Computed values

r2SCAN+rVV10 run on chalcopyrite silver indium selenide finished: elongation of the equilibrium crystal habit = 1.2, flatness of the equilibrium crystal shape = 1, fraction of the Wulff shape covered by the predominant {hkl} family = 43 %, average surface energy of the equilibrium crystal shape = 0.47 J m-2, nanoparticle formation energy (size 5 nm) = -0.394 eV atom⁻¹, sphericity of the Wulff shape = 0.93
r2SCAN run on TaWB2 in Amm2 finished: elongation of the equilibrium crystal habit = 1.03, flatness of the equilibrium crystal shape = 1.01, fraction of the Wulff shape covered by the predominant {hkl} family = 59 %, average surface energy of the equilibrium crystal shape = 2.905 J m-2, nanoparticle formation energy (size 5 nm) = -0.388 eV atom⁻¹, sphericity of the Wulff shape = 0.92
r2SCAN run on Nb2Fe3Co in P63/mmc finished: elongation of the equilibrium crystal habit = 1.022, flatness of the equilibrium crystal shape = 1, fraction of the Wulff shape covered by the predominant {hkl} family = 31 %, average surface energy of the equilibrium crystal shape = 2.65 J m-2, nanoparticle formation energy (size 5 nm) = 0.232 eV atom⁻¹, sphericity of the Wulff shape = 0.98
r2SCAN+rVV10 run on Li2BaS2 in I4/mmm finished: elongation of the equilibrium crystal habit = 1, flatness of the equilibrium crystal shape = 1.18, average surface energy of the equilibrium crystal shape = 0.622 J m-2, nanoparticle formation energy (size 5 nm) = -1.767 eV atom⁻¹, sphericity of the Wulff shape = 0.89